AsBrO<sub>4</sub>Sr<sub>2</sub> (Pbcm, orthorhombic); DFT-r2SCAN; n(Br 4p) per atom summed over filled states: 5.7; centre of gravity of the occupied Br 4p states with respect to the top of the valence band: -1.01 eV